First-principles data

## monoclinic CaIn4BiSb (Cm)
BLYP results
remark: doubtful: it includes the strain energy of another functional's geometry
energy of mixing from CaIn4Bi2 and CaIn4Sb2 in the C2/m structure: 5.543 meV/atom